First-principles data

Within HSE06+D3(BJ), TaW3S5Te3 [Pm] is found to have a D(E) averaged from about 0.4 eV below to about 0.4 eV above E_F of 0.272 states/eV per atom.
Cs2KVBr6 [Fm-3m] (in the ferromagnetic phase) was studied in mTASK (remark: doubtful: the average over energy may be far from the value at the Fermi level itself, and can even change the other way), where its D(E) averaged from about 0.4 eV below to about 0.4 eV above E_F equals 0.418 states/eV per atom.